When CH4 adsorbed on Si-terminated tetragonal MoSi2(112) precovered with 14.5 O per nm² (1.24 nm² cell) is calculated with optB88-vdW//rev-vdW-DF2 (remark: the same calculation in rev-vdW-DF2 missed its lab check on clean surfaces; the surface itself rearranges; the layer has a lower arrangement that the search missed; may include a further rebuilding of the surface), the energy of adsorption (negative = exothermic) is -0.25 eV and the shift in adsorption energy vs. the clean surface (positive if weaker) is -0.07 eV.

When an N atom (bonded to H and 2 C) of gaseous pyrrolidine (isolated molecule) is calculated with RPBE ΔSCF on r2SCAN+rVV10 geometries, the nitrogen 1s ionisation energy referred to the vacuum level and calibrated against one measured line is 404.51 eV and the N 1s core-level shift with respect to N bound to 3 H atoms in gaseous NH3 is -1.01 eV.

We ran transition-state theory on r2SCAN+rVV10 on the reaction iPrOH → C3H7O* + H* (by C-H scission, on the surface's metal atoms; iPrOH = isopropanol) on bare (100) face of TiN (1.16 nm² cell, gas at 10 Pa) (remark: this method missed its lab check on sticking probabilities; with estimated vibrations) and found that its common logarithm of the rate coefficient for the reverse process (per second) at 250 °C is 1.3 and its log10 γ (γ = reaction probability per collision) at 250 °C is -11.8.

When wurtzite Al0.67Sc0.33N with B on 16.7% of the cation sites ((0001) film at +1% biaxial strain, one quasi-random Al24Sc16B8N48 cell, uniform polarization reversal through the layered hexagonal structure) is calculated with HSE06 on r2SCAN+rVV10 geometries (remark: not checked against measurements), the ferroelectric switching energy barrier is 227.2 meV per formula unit.

When interstitial F next to interstitial H in monoclinic ZrO2 in P21/c (charge 0, C1 symmetry, local vibrational mode: the highest of 2, mainly a stretch of O-H) is calculated with PBEsol at r2SCAN's lattice (remark: the structure may be metastable in r2SCAN), the harmonic vibrational wavenumber is 3360 cm-1.

When the reaction Sc(acac)2* → Sc(acac)* + acac* on Al/Sc-terminated Al3Sc(111) (acac: acetylacetonate) is calculated with rev-vdW-DF2 (remark: this method puts whole depositions too far uphill), the ΔE of reaction with adsorbates at infinite separation is 0.62 eV.

We ran RPBE//rev-vdW-DF2 on WHOF3(ads) on W(110) (remark: the same calculation in rev-vdW-DF2 missed its lab check; some starts fell apart, so it may be short-lived) and found that its E_form using solid W and HF, H2O and H2 gases as references is -3.08 eV.

We ran harmonic transition-state theory on optB88-vdW//rev-vdW-DF2 on *OBO → *BO + *O over Mo(321) (remark: the same calculation in rev-vdW-DF2 missed its lab check on barriers) and found that its log10(k_1/s⁻¹), forward step, T = 200 °C is 4.5, its log10(k_1/s⁻¹), forward step, T = 300 °C is 6.0, its log10(k_1/s⁻¹), forward step, T = 400 °C is 7.1 and its log10 of the reverse rate constant in s⁻¹ at 300 °C, per site at unit coverages is 4.5.